Computed values

[rVV10] WTa2Se2Te4 (space group P3m1), Br_Se (site 1 of 2), 1-in-8 replacement (remark: doubtful: the cells may differ in a second way, such as a distortion that only some of them made, so their differences needn't come from the stated change): substitution energy = 0.68 eV
[SCAN+rVV10] Al4Ga3InN8 (space group P1), In_i (q = 0), 32-atom supercell (remark: doubtful): theoretical widest gap near the Fermi level = 0.727 eV
[WC] GaPd7As2 (100) (space group I4/mmm), 7.9 Å slab: work function = 4.55 eV
[r2SCAN+D3(BJ)-ATM] TaVO4 (space group I4_1md), v_Ta (q = 0), 36-atom supercell: net spin moment of the cell = 7 μB, largest spin moment on one atom = 1.595 μB
[AM05] SnGeSeTe (010) (space group R3m), 4.2 Å slab (remark: doubtful: it includes the strain energy of another functional's geometry): surface energy = 0.22 J/m2
[r2SCAN meta-GGA] ScPbIO6 (space group P312), (11-20) surface, 5.4 Å film: mean distance to the nearest neighbour = 1.872 Å, distance between the film's outermost nuclei = 5.158 Å, shortest distance between two atoms = 1.773 Å
[DFT-LDA] Ni2MnS6 (space group C2/m), two-dimensional (2D) nanosheet, 1L nanosheet: net moment = 0.33 μB/atom
[HSE06 hybrid DFT] Rh4PdAl5 (space group P4/mmm): theoretical band gap = 0.00 eV
[r2SCAN+rVV10] AlGa3P2Sb2 (space group Cmm2), B_Ga (site 2 of 2), 1-in-12 replacement: substitution energy = 1.52 eV
[DFT (PBEsol)] GaRh2Hf (space group P4/mmm), Pd_Rh, 1-in-16 replacement: density of states within about 0.4 eV of the Fermi level = 0.529 states/eV per atom
[DFT (PBEsol)] Mo3Ta5 (space group P4/mmm), Mo_Ta (q = 0) (site 3 of 3), Mo-rich limit, 32-atom supercell: defect formation energy = -0.33 eV
[r2SCAN+SOC] A15 IrV3, Sb_Ir, 1-in-8 replacement: substitution energy = 1.91 eV
[AM05] VO2 (space group I4_1/amd): theoretical band gap = 0.00 eV; vs observed: VO2 (monoclinic M1, P21/c): optical gap 0.6 eV (insulating phase)
[r2SCAN meta-GGA] NbBaP2O8 (space group C2/m), Cl_O (site 2 of 3), 1-in-24 replacement (remark: doubtful: the average over energy may be far from the value at the Fermi level itself, and can even change the other way): density of states within about 0.4 eV of the Fermi level = 0.484 states/eV per atom
[PET-OMat-S (machine-learned potential)] In6YLa5 (space group Immm): volume = 30.3 Å³/atom
[optB88-vdW] SnLi2O3 (100) (space group Cmc2_1), 15.1 Å slab: ionization energy = 6.45 eV
[PET-OMAD-S (machine-learned potential)] In3CuAu12 (space group Amm2), V_Au (q = 0) (site 5 of 7), 32-atom supercell, referenced to the pure elements: defect formation energy = 0.28 eV
[SG4] LaPtGe2 (space group Cmcm), (001) surface, 4.4 Å film: density of states within about 0.2 eV of the Fermi level = 0.988 states/eV per atom
[DFT (PBEsol)] AlGa5N6 (space group C222), V_Ga (q = 0) (site 2 of 3), 24-atom supercell: mean outward shift of the defect site's first shell of neighbours = 0.285 Å, largest shift of a host atom = 0.292 Å
[HSE06 hybrid DFT] Mg2MnNi3 (space group P63/mmc), (10-10) surface, 8.4 Å film: theoretical band gap = 0.00 eV
[PET-OMat-S (machine-learned potential)] Hf5Ge3 (space group P6_3/mcm), vanadium replacing Ge, 1-in-12 replacement: substitution energy = 2.28 eV
[PET-OMat-S+D3(BJ) (machine-learned potential)] stannite Cu2HgGeS4 (space group I-42m), P substituting for Ge, 1 in 4: substitution energy = 1.18 eV
[DFT (PBEsol)] CdGdCsSe3 (space group Cmcm), Bi_Cd, 1-in-6 replacement: theoretical widest gap near the Fermi level = 1.527 eV, theoretical gap between filled and empty levels = 0.000 eV; vs observed: undoped CdGdCsSe3 (Cmcm): band gap 2.54 eV (single crystal, (001) face)
[MS-B86bl] NbTaZr4Si4 (space group P4/m): energy of formation = -0.84 eV/atom
[DFT-LDA] AgInBi (space group F-43m), (110) surface, 4.8 Å film (remark: doubtful): work function = 4.45 eV
[rev-vdW-DF2] Ga2Pd4HfSc (space group P-6m2), O_i (q = 0), 32-atom supercell: density of states within about 0.4 eV of the Fermi level = 0.516 states/eV per atom
[HLE17] 15R-SiC, Cr_Si (site 5 of 5), 1-in-35 replacement: theoretical widest gap near the Fermi level = 2.068 eV, theoretical gap between filled and empty levels = 2.068 eV; vs observed: undoped SiC (15R, R3m): band gap 3.0 eV (indirect)
[DFT (PBEsol)] cotunnite (PbCl2), (110) face, 5.4 Å slab: ionization energy = 6.85 eV
[r2SCAN meta-GGA] Ni12Pt2FeMn (space group P4/mmm), Al_Ni (next to 2 Mn, 8 Ni and 2 Pt), 1-in-24 replacement: lattice constant a = 5.092 Å, lattice constant c = 7.139 Å, mean distance from the doped site to its 12 nearest neighbours = 2.572 Å, change in volume per atom = 0.725 %
[optPBE-vdW] Cu2SnP2 (space group P-3m1), (11-20) surface, 3.8 Å film (remark: doubtful: it includes the strain energy of another functional's geometry): surface energy = 0.65 J/m2
[DFT (PBEsol)] Pt12Mg3Ge (space group P4/mmm), Mg_Pt (q = 0) (site 3 of 5), 32-atom supercell: density of states within about 0.4 eV of the Fermi level = 0.629 states/eV per atom
[DFT (PBEsol)] CuMnTi4 (space group P4/mmm), Cu_Mn (q = 0), 24-atom supercell: density of states within about 0.4 eV of the Fermi level = 1.102 states/eV per atom